wurtzite gallium(III) nitride, complex formed by a zinc-for-gallium substitution and a calcium-for-gallium substitution (ZnGa–CaGa) by HSE06 hybrid DFT -> binding energy (positive if they attract) (Ca_Ga(0) + Zn_Ga(-1) → Ca_Ga–Zn_Ga(-1)) 0.40 eV, binding energy (positive if they attract) (Ca_Ga(-1) + Zn_Ga(-1) → Ca_Ga–Zn_Ga(-2)) -0.48 eV
monoclinic gallium(III) oxide, complex formed by an indium-for-gallium substitution and a chlorine-for-oxygen substitution (InGa–ClO) by HSE06 hybrid DFT -> binding energy (positive if they attract) (Fermi level at the host's own trapped hole's level) -0.14 eV, binding energy (positive if they attract) (Fermi level at mid-gap) -0.14 eV, binding energy (positive if they attract) (Fermi level at the conduction band's bottom) -0.14 eV, binding energy (positive if they attract) (between neutral defects) -0.14 eV
hafnia (HfO₂) (Pca2₁), complex formed by a zirconium-for-hafnium substitution and a fluorine-for-oxygen substitution (ZrHf–FO) by PBE0 -> binding energy (positive if they attract) (F_O(+1) + Zr_Hf(0) → F_O–Zr_Hf(+1)) 0.00 eV, binding energy (positive if they attract) (F_O(0) + Zr_Hf(0) → F_O–Zr_Hf(0)) 0.34 eV
HfZrO4 (Pc), Sc on Hf's site next to Ti on Hf's site, an ordered alloy by PBE0 (remark: the host may rearrange around Sc_Hf–Ti_Hf(+2); the host may rearrange around Sc_Hf(+1)) -> binding energy (positive if they attract) (Sc_Hf(+1) + Ti_Hf(+1) → Sc_Hf–Ti_Hf(+2)) 0.03 eV
IGZO (InGaZnO₄) (P2/m), complex formed by fluorine at an interstitial site and an aluminum-for-gallium substitution (Fᵢ–Al_Ga), alloy in an ordered configuration by HSE06 hybrid DFT (remark: Al_Ga–F_i can rearrange into a lower defect; F_i can rearrange into a lower defect) -> binding energy (positive if they attract) (Al_Ga(0) + F_i(+2) → Al_Ga–F_i(+2)) 0.22 eV, binding energy (positive if they attract) (Al_Ga(0) + F_i(0) → Al_Ga–F_i(0)) 0.22 eV, binding energy (positive if they attract) (Al_Ga(0) + F_i(-1) → Al_Ga–F_i(-1)) 0.15 eV
monoclinic ZrO2 (P21/c), Si on Zr's site next to interstitial F by r2SCAN meta-GGA (remark: some electrons of Si_Zr–F_i(-3) may be the host's own; Si_Zr–F_i can rearrange into a lower defect; some electrons of Si_Zr(-2) may be the host's own; F_i can rearrange into a lower defect) -> binding energy (positive if they attract) (Si_Zr(-2) + F_i(-1) → Si_Zr–F_i(-3)) 0.07 eV
low quartz (silicon dioxide), complex formed by fluorine at an interstitial site and a carbon-for-silicon substitution (Fᵢ–C_Si) by HSE06 hybrid DFT (remark: some electrons of C_Si–F_i(-3) may be the host's own; C_Si–F_i(-3) may not be converged; C_Si–F_i can rearrange into a lower defect; some electrons of C_Si(-2) may be the host's own; the host may rearrange around C_Si(-2); F_i can rearrange into a lower defect) -> binding energy (positive if they attract) (C_Si(-2) + F_i(-1) → C_Si–F_i(-3)) -0.70 eV
α-germanium, complex formed by a substitutional sulfur impurity and a substitutional indium impurity (SGe–InGe) by HSE06 hybrid DFT -> binding energy (positive if they attract) (In_Ge(-1) + S_Ge(+2) → In_Ge–S_Ge(+1)) 1.30 eV, binding energy (positive if they attract) (In_Ge(-1) + S_Ge(+1) → In_Ge–S_Ge(0)) 1.04 eV